Task: estimate the r2SCAN meta-GGA result for P21/c-Hf₀.₅Zr₀.₅O₂ (polar-phase (101) in-plane lattice, ε∥ = -3%, this phase in its lowest-energy epitaxial orientation, single quasirandom Hf₁₆Zr₁₆O₆₄ supercell) (remark: not checked against measurements; the monoclinic phase is strongly distorted).
Answer: energy relative to the polar orthorhombic Pca2_1 film -23.0 meV per formula unit

Task: estimate the r2SCAN meta-GGA result for La-doped tetragonal (P42/nmc) ZrO₂ with La on 6.25% of cation sites and compensating vacancies on 1.56% of O sites (polar-phase (111) in-plane lattice, ε∥ = 0%, this phase in its lowest-energy epitaxial orientation, single quasirandom Zr₃₀La₂O₆₃ supercell) (remark: the same calculation in r2SCAN+rVV10 missed its lab check).
Answer: energy relative to the polar orthorhombic Pca2_1 film 4.5 meV per formula unit